Simulation summary

[r²SCAN+rVV10] clean α-quartz SiO2(0001) with its dangling bonds closed by Si-O-Si linkages, reaction GaMe3 → GaMe2* + Me* (dissociative adsorption), slab area 1.44 nm² per cell (remark: one edge is a state of the slab's back): slab HOMO energy vs. vacuum before reaction = -8.78 eV, E_LUMO − E_vac of the slab before reaction = -2.26 eV